Relaxed structures from a DFT study of the aqueous oxidation of the Ge-Si bond of Ge(OSiH3)3-SiH3 (a cluster model of SiGe under its native oxide) by peracetic acid; 3 further explicit waters, multistep oxidation

They can include metastable forms and fragments. Learned potentials proposed many of the starting structures.

An intermediate (2 C, 1 Ge, 22 H, 9 O and 4 Si atoms, singlet), relaxed in B3LYP-D4 in a continuum of water:
38
pbc="F F F"
Si 0.345 4.628 -0.46
O -0.235 3.157 -0.903
Ge -0.257 1.458 -0.276
O -1.868 0.885 -0.838
Si -2.642 0.779 -2.286
O 0.853 0.706 -1.55
Si 1.607 1.441 -2.836
Si 0.452 1.25 2.083
O 0.088 -0.535 1.563
O 0.433 -1.446 2.644
C 1.254 -2.427 2.27
C 1.606 -3.319 3.421
O 1.663 -2.584 1.128
O -2.364 -1.691 0.989
O -1.556 -2.563 -1.415
O 0.853 -1.856 -1.244
H 0.245 5.523 -1.641
H -0.454 5.207 0.65
H 1.765 4.547 -0.037
H -1.772 0.173 -3.324
H -3.061 2.126 -2.756
H -3.848 -0.062 -2.099
H 0.615 1.996 -3.786
H 2.501 2.527 -2.37
H 2.406 0.389 -3.508
H -0.567 1.215 3.166
H 0.663 2.764 2.043
H 1.841 0.87 2.462
H 1.138 -2.038 -0.294
H 1.269 -4.34 3.182
H 2.702 -3.337 3.519
H 1.15 -2.982 4.359
H -2.445 -2.385 1.661
H -1.645 -3.526 -1.488
H -0.144 -2.167 -1.334
H -1.938 -2.318 -0.526
H 0.878 -0.85 -1.386
H -1.534 -1.21 1.217

An intermediate (2 C, 1 Ge, 22 H, 9 O and 4 Si atoms, singlet), relaxed in B3LYP-D4 in a continuum of water:
38
pbc="F F F"
Si 2.126 -2.167 1.631
O 2.171 -0.919 0.506
Ge 2.47 1.163 0.895
O 0.771 1.491 0.06
Si 0.412 2.472 -1.22
O 1.803 0.857 2.592
Si 0.559 1.199 3.597
Si 2.545 -0.461 -3.204
O -0.994 -0.245 0.843
O -2.162 0.55 1.036
C -2.828 0.829 -0.112
C -4.039 1.659 0.177
O -2.449 0.474 -1.208
O 1.708 -1.231 -1.994
O -1.219 -3.004 0.196
O -0.836 -1.641 -2.171
H 2.238 -3.43 0.868
H 0.867 -2.141 2.4
H 3.283 -1.995 2.534
H -0.826 3.233 -0.923
H 1.528 3.423 -1.455
H 0.2 1.675 -2.454
H 1.09 1.795 4.852
H -0.39 2.168 2.991
H -0.187 -0.035 3.955
H 3.706 -1.297 -3.591
H 1.654 -0.253 -4.37
H 3.039 0.846 -2.705
H -0.293 0.424 0.531
H -4.871 1.297 -0.444
H -3.811 2.695 -0.12
H -4.309 1.638 1.24
H -0.998 -2.283 -1.439
H 1.995 -1.096 -0.485
H -2.101 -3.371 0.359
H 0.703 -1.37 -2.088
H -1.238 -2.11 0.592
H -1.316 -0.842 -1.87

An intermediate (2 C, 1 Ge, 22 H, 9 O and 4 Si atoms, singlet), relaxed in B3LYP-D4 in a continuum of water:
38
pbc="F F F"
Si -1.964 -1.879 2.466
O -1.858 -1.41 0.891
Ge -0.604 -0.443 0.021
O -1.159 -1.135 -1.68
Si -2.542 -1.879 -2.14
O 0.948 -1.427 -0.138
Si 1.147 -2.899 -0.878
Si -1.045 1.85 -0.554
O 0.324 -0.003 1.789
O -0.155 1.233 2.329
C 0.801 2.16 2.448
C 0.286 3.407 3.094
O 1.951 1.999 2.064
O 0.629 -0.049 -3.425
O 2.462 1.391 -2.048
O 2.801 0.324 0.217
H -3.163 -2.75 2.559
H -0.779 -2.664 2.894
H -2.148 -0.732 3.39
H -2.548 -1.958 -3.625
H -2.65 -3.261 -1.605
H -3.749 -1.121 -1.71
H 0 -3.791 -0.593
H 1.329 -2.77 -2.342
H 2.38 -3.482 -0.296
H -1.304 1.916 -2.009
H 0.094 2.729 -0.207
H -2.258 2.271 0.19
H 2.144 -0.451 0.152
H 0.908 3.626 3.976
H 0.406 4.237 2.38
H -0.766 3.314 3.387
H -0.043 -0.487 -2.844
H 1.097 -0.779 -3.858
H 2.133 2.303 -2.01
H 1.767 0.871 -2.541
H 2.444 0.919 0.95
H 2.681 0.823 -0.694
